Simulation summary

Q: What does r²SCAN+rVV10 give for trigonal TiSeI (No. 156)?
A: The V/N is 26.5 Å³ per atom.